CsRb3Mg2Pb2 [Pm], at 300 K / r2SCAN meta-GGA / phononic part of the thermal conductivity 0.48 W/m·K / κ_L (isotopically pure) 0.50 W/m·K / κ_L at 100 nm grain size 0.42 W/m·K / phononic thermal diffusivity 0.54 mm²/s / constant-volume volumetric heat capacity ρc_v 0.89 MJ/(m³ K) / heat-capacity-weighted anharmonic linewidth (% of frequency) 3.8
BaSrMg2Si2 [P4mm], at 300 K / r2SCAN meta-GGA (remark: metallic, and in good metals electrons carry most of the heat; the lattice part leaves out scattering by electrons, so may be too high) / phononic part of the thermal conductivity 3.6 W/m·K / κ_L (isotopically pure) 3.6 W/m·K / κ_L at 100 nm grain size 2.3 W/m·K / phononic thermal diffusivity 2.5 mm²/s / constant-volume volumetric heat capacity ρc_v 1.42 MJ/(m³ K) / heat-capacity-weighted anharmonic linewidth (% of frequency) 1.7
triclinic Cs₂Li₂TiO₄ [No. 2], absolute temperature 300 K / r2SCAN meta-GGA / a-axis lattice thermal conductivity 1.2 W/m·K / LTC along the b-axis 1.2 W/m·K / lattice thermal conductivity κ_l in the c direction 0.84 W/m·K
CuNi9O10 [P-1], at 300 K / r2SCAN+U / phononic part of the thermal conductivity 12 W/m·K / κ_L (isotopically pure) 12 W/m·K / κ_L at 100 nm grain size 8.1 W/m·K / phononic thermal diffusivity 3.3 mm²/s / constant-volume volumetric heat capacity ρc_v 3.68 MJ/(m³ K) / heat-capacity-weighted anharmonic linewidth (% of frequency) 2.1
tetragonal Na₅Pr₄Ge₄O₁₆F [No. 82], absolute temperature 300 K / r2SCAN meta-GGA / phononic part of the thermal conductivity 1.2 W/m·K / κ_L (isotopically pure) 1.2 W/m·K / κ_L at 100 nm grain size 1.1 W/m·K / phononic thermal diffusivity 0.51 mm²/s / constant-volume volumetric heat capacity ρc_v 2.37 MJ/(m³ K) / heat-capacity-weighted anharmonic linewidth (% of frequency) 4.9
tetragonal Ga₂GeTe [No. 122], absolute temperature 600 K / r2SCAN+rVV10 / a-axis lattice thermal conductivity 5.0 W/m·K / LTC along the b-axis 5.0 W/m·K / lattice thermal conductivity κ_l in the c direction 4.4 W/m·K
podlesnoite (BaCa₂(CO₃)₂F₂), absolute temperature 300 K / r2SCAN meta-GGA / phononic part of the thermal conductivity 2.0 W/m·K / κ_L (isotopically pure) 2.0 W/m·K / κ_L at 100 nm grain size 1.7 W/m·K / phononic thermal diffusivity 0.91 mm²/s / constant-volume volumetric heat capacity ρc_v 2.20 MJ/(m³ K) / heat-capacity-weighted anharmonic linewidth (% of frequency) 3.2
rhombohedral gadolinium oxide (Gd₂O₃) [No. 167], absolute temperature 600 K / r2SCAN meta-GGA / phononic part of the thermal conductivity 4.7 W/m·K / κ_L (isotopically pure) 4.7 W/m·K / κ_L at 100 nm grain size 3.2 W/m·K / phononic thermal diffusivity 1.8 mm²/s / constant-volume volumetric heat capacity ρc_v 2.58 MJ/(m³ K) / heat-capacity-weighted anharmonic linewidth (% of frequency) 4.6